DFT results

Crystal  Space group  Theory  Remark  Result  measured
Sr3ScAs3  Pnma  r²SCAN+rVV10  -  hydrostatic pressure coefficient of the energy gap -13.5 meV/GPa; theoretical volume deformation potential of the band gap aV 0.58 eV; theoretical aV (lowest direct gap) 1.10 eV; bulk modulus B 42.8 GPa  -
Li2C6H4O8S2·2H2O  P-1  r²SCAN+rVV10  -  hydrostatic pressure coefficient of the energy gap -31.1 meV/GPa; theoretical volume deformation potential of the band gap aV 0.76 eV; theoretical aV (lowest direct gap) 0.86 eV; bulk modulus B 24.6 GPa  -
spinel cobalt rhodium oxide  -  r²SCAN+U  -  hydrostatic pressure coefficient of the energy gap 4.4 meV/GPa; theoretical volume deformation potential of the band gap aV -0.88 eV; theoretical aV (lowest direct gap) -1.03 eV; volume scaling exponent of the magnetic moment 0.11; bulk modulus B 201 GPa  -
tetragonal perovskite potassium trifluoromanganate  I4/mcm  r²SCAN+U  -  hydrostatic pressure coefficient of the energy gap 1.6 meV/GPa; theoretical volume deformation potential of the band gap aV -0.10 eV; theoretical aV (lowest direct gap) -0.41 eV; volume scaling exponent of the magnetic moment 0.06; bulk modulus B 64.5 GPa  KMnF3 (perovskite, Pm-3m): bulk modulus 64.89 GPa (single crystal, 298 K, adiabatic, ultrasonic pulse)
Sr2InGaSe5  Cmc21  r²SCAN+rVV10  -  hydrostatic pressure coefficient of the energy gap -25.0 meV/GPa; theoretical volume deformation potential of the band gap aV 1.08 eV; theoretical aV (lowest direct gap) 0.43 eV; bulk modulus B 43.2 GPa  -
YZn3As3  P63/mmc  DFT (r2SCAN)  -  hydrostatic pressure coefficient of the energy gap -28.9 meV/GPa; theoretical volume deformation potential of the band gap aV 2.10 eV; theoretical aV (lowest direct gap) -2.10 eV; bulk modulus B 72.5 GPa  -
MgCr2Se4  Fd-3m  DFT (r2SCAN)  -  hydrostatic pressure coefficient of the energy gap 27.3 meV/GPa; theoretical volume deformation potential of the band gap aV -1.96 eV; theoretical aV (lowest direct gap) -1.63 eV; volume scaling exponent of the magnetic moment 0.45; bulk modulus B 71.7 GPa  -
FeB2O4  P-1  r²SCAN+U  -  hydrostatic pressure coefficient of the energy gap -11.4 meV/GPa; theoretical volume deformation potential of the band gap aV 1.91 eV; theoretical aV (lowest direct gap) 2.45 eV; volume scaling exponent of the magnetic moment 0.05; bulk modulus B 167 GPa  -
β-dialuminum tritelluride  -  r²SCAN+rVV10  -  hydrostatic pressure coefficient of the energy gap -117 meV/GPa; theoretical volume deformation potential of the band gap aV 2.01 eV; theoretical aV (lowest direct gap) 2.64 eV; bulk modulus B 17.1 GPa  -
MgSb  Pbca  r²SCAN+rVV10  -  hydrostatic pressure coefficient of the energy gap 2.2 meV/GPa; theoretical volume deformation potential of the band gap aV -0.09 eV; theoretical aV (lowest direct gap) -0.30 eV; bulk modulus B 41.6 GPa  -
BiRhTeO6  P-31c  DFT (r2SCAN)  -  hydrostatic pressure coefficient of the energy gap 11.9 meV/GPa; theoretical volume deformation potential of the band gap aV -1.75 eV; theoretical aV (lowest direct gap) -2.76 eV; bulk modulus B 147 GPa  -
CaMg5As4  P-3m1  DFT (r2SCAN)  -  hydrostatic pressure coefficient of the energy gap -13.0 meV/GPa; theoretical volume deformation potential of the band gap aV 0.73 eV; theoretical aV (lowest direct gap) -4.58 eV; bulk modulus B 56.4 GPa  -
Cs6K3GaSb4  P63/mmc  r²SCAN+rVV10  -  hydrostatic pressure coefficient of the energy gap 32.3 meV/GPa; theoretical volume deformation potential of the band gap aV -0.51 eV; theoretical aV (lowest direct gap) -0.51 eV; bulk modulus B 15.8 GPa  -
Rb2PrCl5  Pnma  r²SCAN+rVV10  4f levels left out  hydrostatic pressure coefficient of the energy gap -45.2 meV/GPa; theoretical volume deformation potential of the band gap aV 0.94 eV; theoretical aV (lowest direct gap) 1.03 eV; bulk modulus B 20.9 GPa  -
bismuth platinate (Bi2Pt2O7)  Fd-3m  DFT (r2SCAN)  -  hydrostatic pressure coefficient of the energy gap 4.7 meV/GPa; theoretical volume deformation potential of the band gap aV -0.94 eV; theoretical aV (lowest direct gap) -1.08 eV; bulk modulus B 199 GPa  -
CaFeTeO6  P-31c  r²SCAN+U  -  hydrostatic pressure coefficient of the energy gap 2.0 meV/GPa; theoretical volume deformation potential of the band gap aV -0.20 eV; theoretical aV (lowest direct gap) -0.23 eV; volume scaling exponent of the magnetic moment 0.15; bulk modulus B 98.2 GPa  -